Calculated properties

r²SCAN+U run on monoclinic CuNiCoF6 (#15) finished: mean atoms-in-molecules (AIM) charge on Cu = 1.44 e, mean atoms-in-molecules (AIM) charge on Ni = 1.49 e, mean atoms-in-molecules (AIM) charge on Co = 1.55 e, mean atoms-in-molecules (AIM) charge on F = -0.75 e